First-principles data

a-HfO2 with a surface OH coverage of 6.7 per nm², reaction O-[C2H6ClSi]* + Hf(NMe2)4 → O-Hf(NMe2)3* + [C2H6ClSi]NMe2 (Hf(NMe2)4 = tetrakis(dimethylamido)hafnium) at a full inhibitor layer of dichlorodimethylsilane (bound by SiMe2Cl2 + H* → SiC2H6Cl* + HCl; 3.3 per nm²), supercell area 1.19 nm², p_gas = 10 Pa
functional: transition-state theory on ωB97M-V//r²SCAN+rVV10
remark: not checked against measurements; a higher saddle may lie on the way; an unconfirmed saddle; one patch of a glass that a learned potential made; with estimated vibrations
Arrhenius activation energy Ea with the adsorbed state as initial state, T = 250 °C: 1.72 eV
decadic logarithm of the rate coefficient in s⁻¹ for reaction out of the adsorbed state at 250 °C: -5.9
log kb (base 10, backward reaction, s⁻¹) at 250 °C: 8.8
log10 of the reaction probability at 250 °C: -17.1

clean TiN(100), bis(ethylcyclopentadienyl)ruthenium adsorbed on a full inhibitor layer of diethyl sulfide (bound by Et2S → C2H5S* + C2H5*; 2.2 per nm²), supercell area 1.78 nm², p_gas = 10 Pa
functional: transition-state theory on r²SCAN+rVV10
remark: not checked against measurements; with estimated vibrations
log10(equilibrium coverage) of the molecularly adsorbed species at 250 °C, as a fraction of sites and with reactions neglected: -7.3

SiOCH, modeled as methylated amorphous SiO2 with 2.8 Si-CH3 and 1.4 OH per nm², reaction O-H* + Al(iBu)3 → O-Al(iBu)2* + isobutane (Al(iBu)3 = triisobutylaluminium) at a full inhibitor layer of (dimethylamino)trimethylsilane (bound by SiMe3(NMe2) + H* → SiC3H9* + C2H7N; 0.7 per nm²), supercell area 1.45 nm², p_gas = 10 Pa
functional: transition-state theory on ωB97M-V//r²SCAN+rVV10
remark: not checked against measurements; one patch of a glass that a learned potential made; the slab may have a lower form; with estimated vibrations
Arrhenius activation energy Ea with the adsorbed state as initial state, T = 250 °C: 1.50 eV
decadic logarithm of the rate coefficient in s⁻¹ for reaction out of the adsorbed state at 250 °C: -2.8
log kb (base 10, backward reaction, s⁻¹) at 250 °C: -11.8
log10 k_des (k_des in s⁻¹) for the gaseous product at 250 °C: 12.7
log10 of the reaction probability at 250 °C: -14.0

clean W(110) surface, reaction [C3H2N2]H* + MoCl5 → [C3H2N2]MoCl4* + HCl at a full inhibitor layer of imidazole (bound by imidazole → C3H3N2* + ½ H2; 6.1 per nm²), 1.48 nm² supercell
functional: rev-vdW-DF2//r²SCAN+rVV10
remark: not checked against measurements
reaction energy to the adsorbed products, relative to the separated reactants: -1.51 eV
reaction energy from the separated reactants to the separated products: -1.02 eV

bare Ru(0001), bis(ethylcyclopentadienyl)ruthenium adsorbed on a full inhibitor layer of (tert-butyl)(dimethylamino)dimethylsilane (bound by SiMe2(tBu)(NMe2) → SiC8H20N* + ½ H2; 1.9 per nm²), 1.57 nm² cell
functional: optB88-vdW//r²SCAN+rVV10
remark: not checked against measurements
adsorption energy of the intact molecule, negative when bound: -1.06 eV